Task: estimate the result of a collision-limit estimate on PBE0-D3(BJ) for the gas-phase reaction ZrCl3(OSiH3) → ZrCl2(OSiH3) + Cl (remark: not checked against measurements).
Answer: log10 of the upper limit to the high-pressure-limit rate constant (s⁻¹) at 200 °C -35.7, log10 of the upper limit to the high-pressure-limit rate constant (s⁻¹) at 300 °C -26.4 and log10 of the upper limit to the high-pressure-limit rate constant (s⁻¹) at 400 °C -19.9

Task: estimate the r2SCAN meta-GGA result for cleavage through a sheet of Pd on Ru sites in the (0001) plane of elemental ruthenium (space group #194) (Pd areal density 3.95 nm⁻², i.e. 1 per 4 in-plane primitive cells, uncharged cell, interlayer spacing 2.13 Å at the cut) (remark: not checked against measurements).
Answer: relaxed W_sep (total for the two surfaces) 5.14 J m-2

Task: estimate the PBEsol ΔSCF on r2SCAN+rVV10 geometries result for a surface Hf atom (bonded to 6 O, and to S of the adsorbate; 1.3 Å below the adsorbate-free surface's top heavy atom) beside reacted MeSH (split into CH3S (on Hf) and H (on O)) on clean monoclinic HfO2(-111) surface (adsorbed at a surface density of 0.76 × 10¹⁴ per cm²) (remark: its lab check passed, but had no case like this; other products may be lower; less sure for a transition metal in a compound).
Answer: Hf 4f7/2 CLS relative to the substrate component -0.11 eV

Task: estimate the r2SCAN+rVV10//rev-vdW-DF2 result for the TiSi2(131) surface step TiBr2(ad) → TiBr(ad) + Br(ad) (Strukturbericht C54, Si/Ti-terminated, cell edges a < b < c) (remark: this method puts whole depositions too far uphill).
Answer: ΔE of reaction with adsorbates at infinite separation 0.83 eV

Task: estimate the r2SCAN meta-GGA result for an In atom (bonded to 6 O; 3.81 Å from the defect) at an O vacancy holding one H (charge -1; as H on metal; the missing O was bonded to 3 In and 1 Ga; nearest metals Ga at 1.7 Å, In at 1.9 Å, In at 2.4 Å, In at 2.5 Å and In at 3.6 Å) in amorphous ternary oxide containing indium and gallium in a mole ratio of 3 to 1 (remark: not checked against measurements; a learned potential made the glass; it may ionize in a larger cell; metals trap two of the electrons, and in HSE06 such forms are almost never as stable as charge +1; without the cell's charged background, about 0.2 eV higher per unit of positive charge; with the core hole its sign may differ).
Answer: In 1s binding energy shift in the initial-state approximation, relative to the In mean in the pristine film 0.24 eV and In 1s BE shift (initial state only, same atom, defective minus pristine) 0.00 eV

Task: estimate the harmonic transition-state theory on r2SCAN+rVV10//rev-vdW-DF2 result for the reaction TiBr4* → TiBr3* + Br* on Al-terminated γ-TiAl(110) precovered with 8.8 CH3 per nm² (1.37 nm² surface supercell) (remark: the same calculation in rev-vdW-DF2 missed its lab check on clean surfaces' barriers; the surface itself rearranges; counts from the reactant's rearranged layer; the top may be too high, as its layer is in a higher form than the reactant's; the search may have missed a lower arrangement of the layer; may include a further rebuilding of the surface; the layer is metastable; only an estimate, as no saddle converged; the slab's lower magnetic state isn't used; may be too fast, as any rise to the separated fragments isn't counted).
Answer: log10 of the reactive uptake coefficient at 300 °C, excluding site blocking by the layer -6.6

Task: estimate the DFT (PBEsol) result for rutile-structured TiO2 with Ti-site co-substitution of 1 In and 1 P per 16-f.u. supercell (minimum-energy configuration among those examined, no residual stress, sp. gr. Cm) (remark: not checked against measurements).
Answer: frequency of the lowest optical mode at Γ in the 48-atom cell without LO-TO splitting 67 cm^-1 and maximum zone-center optical frequency ω_max for the 48-atom cell excluding LO-TO splitting 876 cm^-1

Task: estimate the rev-vdW-DF2 result for the (110) facet of RuAl, Al/Ru-terminated, with adsorbed CN (1.01 nm² surface supercell) (remark: not checked against measurements; lies above a mixture of thinner and denser layers in rev-vdW-DF2).
Answer: E_f/adsorbate (mean) at 8.9 per nm², gas references CH4, NH3 and H2 2.23 eV